First-principles data

When MnO₈Sb₂Sn [Cmmm] is calculated with r2SCAN+U, the mean on-site interatomic force constant (IFC) for Mn is 172 N/m, the mean on-site interatomic force constant (IFC) for Sn is 403 N/m, the mean on-site interatomic force constant (IFC) for Sb is 526 N/m and the mean on-site interatomic force constant (IFC) for O is 227 N/m.
When conduction electrons in AgCuIn₂S₄ [I-4] is calculated with HSE06+SOC, the S at carrier concentration 1e+18 cm⁻³ and T = 300 K is -256 μV K⁻¹, the S at carrier concentration 1e+19 cm⁻³ and T = 300 K is -96 μV K⁻¹ and the S at carrier concentration 1e+20 cm⁻³ and T = 300 K is -27 μV K⁻¹.
We ran r2SCAN+SOC on ZnP2 [Pna21] and found that its σ/τ (undoped, 900 K) is 0.00056 ×10¹⁸ per Ω m s.
When Mg2MnCr3S8 [R-3m] (at 600 K) is calculated with r²SCAN (remark: metallic, and in good metals electrons carry most of the heat; the lattice part leaves out scattering by electrons, so may be too high), the a-axis κ_ph within one 100 nm crystallite is 3.1 W/m-K, the intragrain lattice thermal conductivity along b for a grain size of 100 nm is 3.1 W/m-K and the lattice thermal conductivity κ_L of an individual 100 nm crystallite along the c axis is 2.3 W/m-K.